[GGA-PBEsol] ordered ZrMo1.5W0.5O8 (P1, no. 1), +0.5% biaxial strain parallel to (001): computed E_gap = 3.00 eV
[HSE] Zn2SiTe4 (I-42m, no. 121): computed E_gap = 2.16 eV
[HSE] Ti2W2Co2NiPt (Cmmm): computed E_gap = 0.00 eV
[HSE] CoLaH6 (R-3m, no. 166): computed E_gap = 3.11 eV